| crystal | space group | case | functional | remark | substitution energy [eV] |
|---|---|---|---|---|---|
| TiNiSi | P-62m, hexagonal | Ga-for-Si substitution (next to 3 Ni and 6 Ti), 1 of 9 replaced | LDA | doubtful: it includes the strain energy of another functional's geometry | 1.14 |
| 4Hc-tantalum diselenide | - | Sn-for-Se substitution (site 1 of 4), 1 of 24 replaced | rVV10 | - | 2.02 |
| Ba5Al5Sn | P-6m2, hexagonal | Bi-for-Sn substitution, 1 of 4 replaced | WC | doubtful: it includes the strain energy of another functional's geometry | -0.75 |
| Pt2AgSn4 | R-3m | Al substituting for Sn (4-fold site), 1 in 16 | r2SCAN | - | -0.76 |
| Mn2IrCo2NiGa2 | P-4m2 | Cu substituting for Co (site 1 of 2), 1 in 8 | PBEsol | - | 0.45 |
| RuIr3 | I4/mmm | Pd substituting for Ru, 1 in 8 | SevenNet-l3i5 (machine-learned potential) | - | 0.54 |
| hexagonal gallium sesquisulfide | - | Al-for-Ga substitution (site 2 of 2), 1 of 12 replaced | PBEsol | - | -0.91 |
| HfNb3O6 | R-3, rhombohedral | As-for-O substitution (3-fold site), 1 of 24 replaced | N12 | doubtful: it includes the strain energy of another functional's geometry | 6.85 |
| orthorhombic CaZrO3 | Pnma | Hf substituting for Ca, 1 in 8 | PBEsol | - | 3.19 |
| antiferrodistortive strontium titanium oxide | - | Au-for-Ti substitution, 1 of 8 replaced | GAM | - | 10.22 |
| LaYPd6 | P4/mmm | Zr substituting for Y, 1 in 4 | PBEsol | doubtful | -0.12 |
| Mg3Sn2ZnO6 | Pm, monoclinic | Sb-for-Sn substitution (site 1 of 2), 1 of 4 replaced | rVV10 | - | 1.30 |